Computed values

MEAM (force field) run on Ti (P6/mmm) finished: energy relative to hcp = 143.6 meV per atom
EAM (force field) run on Re (Fm-3m) finished: energy relative to hcp = 18.13 meV per atom